formula; symmetry; system; method; average DOS within approximately ±0.2 eV of the Fermi level [states/eV per atom]
In2N; I41/amd; on the lattice of Sc2N; PBEsol; 0.457